First-principles data

crystal	case	theory	remark	result
α-cristobalite SiO2(101) with 4.9 F per nm²	ligand transfer F* + BF2Cl → Cl* + BF3, which hands Cl to a top Si atom (originally bonded to 3 O and 1 F), 1.63 nm² cell	r2SCAN+rVV10	-	zero-point correction to the activation barrier (from the adsorbed state) -0.01 eV; zero-point correction to the transition-state energy (relative to the separated reactants) 0.01 eV; zero-point correction to the adsorption energy before reaction 0.02 eV; zero-point correction to the reaction energy (from the separated reactants to the separated products) 0.00 eV
clean monoclinic HfO2(001) surface	surface Hf atom (bonded to 5 O, and to O and C of the adsorbate; 0.8 Å below the adsorbate-free surface's top heavy atom) beside intact adsorbed CO2, surface concentration Γ = 0.95 nm⁻²	HSE06 ΔSCF on r2SCAN+rVV10 geometries	its lab check passed, but had no case like this; the surface is metastable, as it has a lower form; its calibration, in a metal, may not carry over; less sure for a transition metal in a compound	core-level Hf 4f7/2 binding energy (from the vacuum level of the adsorbate-free surface, calibrated to one measured line) 22.47 eV